Computed values

Compound; Symmetry; System; Theory; Remark; Result
HfS6Ti2; P-31m, #162; -; PET-MAD-S 1.6+D3(BJ) (machine-learned potential); without LO-TO splitting; top zone-centre optical mode 373 cm-1
AuGa2La3; P4/mmm, #123; -; HSE12; doubtful; mean density of states in a window of roughly ±0.2 eV centred on EF 0.609 states/eV per atom
AsBrSe; P21/m, #11; -; HSE06+D3; -; atomic volume 27.2 Å³ per atom
Sn3MoS6Se2; P3m1; -; rVV10; -; ΔHf -0.42 eV/atom
Ga2InN4Y; I-4, #82; -3.6% biaxial strain in the (001) plane; r2SCAN meta-GGA; -; total (electronic + ionic) dielectric constant 11.5
KRb2Ag3Sb2; R-3m; -; DFT (PBEsol); -; "relative permittivity εr (electronic contribution, averaged over directions) 8.402; polarization-averaged long-wavelength refractive index 2.899"
AsMgPt; F-43m, #216; -; r2SCAN meta-GGA; -; "mean density of states in a window of roughly ±0.2 eV centred on EF 0.412 states/eV per atom; mean Fermi velocity ⟨vF⟩ 7.394 10⁵ m/s; Drude ħω_p (rms average over x, y and z) 5.957 eV; bulk resistivity × MFP, directional mean 11.24 10⁻¹⁶ Ω m²"
Cd3HgP4Sb4; R3m, #160; -; HISS; -; atomic volume 23.4 Å³ per atom
MnO6Pd2Pt; Cmmm, #65; +1.5% biaxial strain in the (001) plane; MACE-MPA-0 (machine-learned potential); -; atomic volume 11.9 Å³ per atom
quaternary Heusler AlCoMnNi; -; -; r2SCAN meta-GGA; -; "lattice parameter along the a axis 5.731 Å; density 7.041 g/cm^3; average distance from each atom to its closest neighbor 2.482 Å"
CsMgSe3Y; Cmcm, #63; -; DFT (PBEsol); -; total (electronic + ionic) dielectric constant 11.7
spinel ZnGa2O4; Fd-3m; -; LC-ωPBE; -; theoretical minimum direct band gap 10.12 eV
CaLaPtRh; Amm2, #38; -; DFT (PBEsol); without LO-TO splitting; top zone-centre optical mode 191 cm-1
V2W3N5; P-6m2; -; optB88-vdW; -; mean density of states in a window of roughly ±0.2 eV centred on EF 0.448 states/eV per atom
CGaMn2 MAX phase; -; -; r2SCAN meta-GGA; -; atomic volume 11.3 Å³ per atom
C3Si3Sn2; Pm, #6; +0.5% biaxial strain in the (100) plane; DFT (PBEsol); -; "mean density of states in a window of roughly ±0.2 eV centred on EF 0.192 states/eV per atom; strain energy 0.476 meV per atom; mean biaxial stress (tension positive) 0.980 GPa"